Computed values

Within r2SCAN+rVV10, cubic La3Sn (Pm-3m) is found to have a density of 7.07 g/cm³, an energy above competing phases of -11 meV/atom, a cohesive energy of 4.62 eV/atom and a states at Fermi level of 1.26 per eV per atom.
monoclinic TiTaO4 (P2_1/c) was studied in r2SCAN, where its density equals 7.16 g/cm³, its energy above competing phases equals -5 meV/atom and its cohesive energy equals 7.14 eV/atom.
SrPtGe (P213) was studied in r2SCAN, where its density equals 8.11 g/cm³, its energy above competing phases equals -95 meV/atom, its cohesive energy equals 4.78 eV/atom and its states at Fermi level equals 0.182 per eV per atom.
Within r2SCAN, ScCo2Sn (Fm-3m) is found to have a density of 7.78 g/cm³, an energy above competing phases of -16 meV/atom, a cohesive energy of 4.55 eV/atom and a states at Fermi level of 0.26 per eV per atom.
Within r2SCAN, cubic CePd3Se4 (Pm-3n) is found to have a density of 7.36 g/cm³, an energy above competing phases of -20 meV/atom, a cohesive energy of 4.26 eV/atom and a states at Fermi level of 0.46 per eV per atom.
Ta4W2ReB2 (Cmmm) was studied in r2SCAN, where its density equals 16.97 g/cm³, its cohesive energy equals 8.05 eV/atom and its states at Fermi level equals 0.29 per eV per atom.
Within r2SCAN+U, MoO2 (I4/m) is found to have a density of 4.84 g/cm³ and an energy above competing phases of 121 meV/atom. Experimentally, MoO2 (P21/c) has a density of 6.47 g/cm³ (given as specific gravity).
triclinic Be2Ga4Sn2SiO14 (P1) was studied in HSE06, where its density equals 5.94 g/cm³ and its energy above competing phases equals 35 meV/atom.
LiTb3Ir2 (P-3m1) was studied in r2SCAN, where its density equals 11.63 g/cm³ and its states at Fermi level equals 0.45 per eV per atom.
orthorhombic NdAsSe (Pnma) was studied in r2SCAN, where its density equals 6.76 g/cm³ and its energy above competing phases equals 27 meV/atom.
Within r2SCAN, trigonal V3C8O6 (P-31m) is found to have a density of 3.26 g/cm³, an energy above competing phases of 105 meV/atom, a cohesive energy of 6.70 eV/atom and a states at Fermi level of 0.23 per eV per atom.
tetragonal TlAgGeTe3 (P4/mcc) was studied in r2SCAN, where its density equals 6.33 g/cm³, its energy above competing phases equals 12 meV/atom and its cohesive energy equals 2.77 eV/atom.
Within r2SCAN, monoclinic ordered MgHf0.5Zr1.5N3 (C2/m) is found to have a density of 7.03 g/cm³, a cohesive energy of 6.36 eV/atom and a states at Fermi level of 0.225 per eV per atom.
trigonal Sc3Hf6Ir6PdPt2Bi3Sb6 (P3m1) was studied in r2SCAN, where its density equals 12.11 g/cm³, its energy above competing phases equals 14 meV/atom and its cohesive energy equals 5.85 eV/atom.
Within r2SCAN, monoclinic Ti8C3N2 (C2/m) is found to have a density of 4.74 g/cm³, an energy above competing phases of 17 meV/atom, a cohesive energy of 6.55 eV/atom and a states at Fermi level of 0.44 per eV per atom.
Within r2SCAN, rhombohedral Sc2GeSe4 (R-3m) is found to have a density of 4.64 g/cm³, an energy above competing phases of 99 meV/atom and a cohesive energy of 4.52 eV/atom.
Within PBEsol, orthorhombic Hf3RhO (Cmcm) is found to have a density of 13.67 g/cm³, an energy above competing phases of -3 meV/atom and a states at Fermi level of 0.42 per eV per atom.
orthorhombic CsCo4As4 (Cmmm) was studied in r2SCAN, where its density equals 5.15 g/cm³, its energy above competing phases equals 28 meV/atom, its cohesive energy equals 3.72 eV/atom and its states at Fermi level equals 0.22 per eV per atom.
Within r2SCAN+rVV10, monoclinic CuCdBS3 (Cc) is found to have a density of 4.49 g/cm³, an energy above competing phases of 71 meV/atom and a cohesive energy of 3.98 eV/atom.
rhombohedral Re3H (R-3c) was studied in revTPSS, where its density equals 20.53 g/cm³ and its states at Fermi level equals 0.45 per eV per atom.
As2Se3 (C2) was studied in r2SCAN+rVV10, where its density equals 4.82 g/cm³, its energy above competing phases equals 12 meV/atom and its cohesive energy equals 2.97 eV/atom. As measured, As2Se3 (amorphous) has a density of 4.62 g/cm³ (290 K). As measured, As2Se3 (phase not stated) has a cohesive energy of 2.93 eV per atom (heats of formation).
rhombohedral K2TaSbO6 (R3) was studied in r2SCAN, where its density equals 5.14 g/cm³, its energy above competing phases equals 58 meV/atom and its cohesive energy equals 5.22 eV/atom.
cubic LiTi3N4 (Pm-3m) was studied in r2SCAN, where its density equals 4.72 g/cm³, its energy above competing phases equals 65 meV/atom, its cohesive energy equals 6.01 eV/atom and its states at Fermi level equals 0.14 per eV per atom.
Within r2SCAN+U, rhombohedral NiPtO3 (R-3) is found to have a density of 9.47 g/cm³ and an energy above competing phases of 10 meV/atom.